Zn2Si2PAs3 (space group C2), Ge_P, 1 out of 4 by PBEsol+D3 (remark: doubtful: it includes the strain energy of another functional's geometry) => substitution energy E_sub 1.5 eV
PdAu6 (space group P4/mmm), Cd_Au (10-fold site), 1 out of 24 by GGA-PBEsol => substitution energy E_sub -0.8 eV
Sr5BiAs2 (space group Fmmm), Ge_As, 1 out of 8 by r²SCAN => substitution energy E_sub 1.8 eV
Zr5Al2Sn (space group Fmmm), Sc_Zr (14-fold site), 1 out of 20 by HSE => substitution energy E_sub 0.0 eV
B1 hafnium monocarbide, F_C, 1 out of 16 by HSE (remark: doubtful) => substitution energy E_sub -3.1 eV
Mg3Nb6O11 (space group P-3m1), Br_O (next to 1 Mg and 3 Nb), 1 out of 22 by SevenNet-l3i5 (machine-learned potential) => substitution energy E_sub 3.3 eV
Zr2GaC (space group R3m), In_Ga, 1 out of 7 by BEEF-vdW => substitution energy E_sub 0.3 eV
CaZrCu2 (space group P4/mmm), Sc_Zr, 1 out of 8 by r²SCAN => substitution energy E_sub -0.5 eV
Sc8Si3Te4Se (space group R-3m), Bi_Sc (next to 3 Si and 3 Te), 1 out of 16 by optB88-vdW (remark: doubtful: it includes the strain energy of another functional's geometry) => substitution energy E_sub 2.8 eV
ordered Sn0.5Ge0.5Te (space group Pm), Al_Ge (site 2 of 2), 1 out of 8 by HSE (remark: doubtful: it includes the strain energy of another functional's geometry) => substitution energy E_sub -0.2 eV
Hf3Si2 (space group P4/mbm), Ru_Hf (4-fold site), 1 out of 24 by r2SCAN+SOC (remark: doubtful: it includes the strain energy of another functional's geometry) => substitution energy E_sub 0.4 eV
α-magnesium sesquicarbide, Zn_C (2-fold site), 1 out of 24 by PET-OMat-S (machine-learned potential) => substitution energy E_sub 4.3 eV
C14 TaCo2 (space group P63/mmc), Sn_Co (site 2 of 2), 1 out of 24 by r²SCAN => substitution energy E_sub 0.8 eV
L12 AuCu3 (space group Pm-3m), Zn_Cu, 1 out of 24 by BEEF-vdW (remark: doubtful) => substitution energy E_sub -0.3 eV
Ba3Au4 (space group R-3), Pt_Au (site 1 of 3), 1 out of 16 by r²SCAN => substitution energy E_sub -0.3 eV
GaAlP2 (space group C2), Hg substituting for Al (site 2 of 3), 1 in 9 by GGA-PBEsol => substitution energy E_sub 2.2 eV
thortveitite-type In2Ge2O7 (space group C2/m), B substituting for Ge, 1 in 6 by HSE => substitution energy E_sub 1.1 eV
SrZrGeO5 (space group C2/c), Bi_Zr, 1 out of 4 by LDA (remark: doubtful: it includes the strain energy of another functional's geometry) => substitution energy E_sub 8.2 eV
MnWN2 (space group P63/mmc), Sb_W, 1 out of 8 by MACE-MPA-0 (machine-learned potential) => substitution energy E_sub 5.8 eV
Ba3Hf2ZrO9 (space group P-3m1), Cl_O (next to 1 Hf and 1 Zr), 1 out of 18 by r2SCAN+D3(BJ)-ATM => substitution energy E_sub 4.5 eV
In6Al2P5Sb3 (space group Pm), Ru substituting for In (site 5 of 6), 1 in 12 by GGA-PBEsol => substitution energy E_sub 1.4 eV
CuZnAs (space group F-43m), Ga_Zn, 1 out of 8 by r²SCAN => substitution energy E_sub 0.2 eV
Zn5SSe3Te (space group R3m), Br_S, 1 out of 4 by PET-OMat-S (machine-learned potential) => substitution energy E_sub 0.6 eV
Rh7Pt (space group Fm-3m), Ni_Pt, 1 out of 4 by HSE => substitution energy E_sub 0.6 eV
Pd6Ge2Sb (space group P31m), Ga_Sb, 1 out of 6 by r2SCAN+rVV10 (remark: doubtful) => substitution energy E_sub -1.0 eV
A15 V3Au, Lu_Au, 1 out of 8 by HSE => substitution energy E_sub 2.4 eV
La3Cu (space group Pnma), Lu_La (15-fold site), 1 out of 24 by PET-OMAD-S (machine-learned potential) => substitution energy E_sub 0.2 eV
Ti2NiAu (space group P4mm), Mn substituting for Ni, 1 in 8 by PET-OMat-S (machine-learned potential) => substitution energy E_sub 0.8 eV
IGZO (space group R3m), Br_O (next to 3 Ga), 1 out of 28 by HSE (remark: doubtful: it includes the strain energy of another functional's geometry) => substitution energy E_sub 6.3 eV
In4NAs3 (space group P21), Pb_In (site 2 of 4), 1 out of 16 by HSE => substitution energy E_sub 0.6 eV
In4Al3P3As4 (space group Cm), Ge_Al (site 2 of 3), 1 out of 9 by r²SCAN => substitution energy E_sub 2.0 eV
enargite-type Cu3SbS4, Si_Cu (site 1 of 2), 1 out of 12 by GGA-PBEsol => substitution energy E_sub -0.5 eV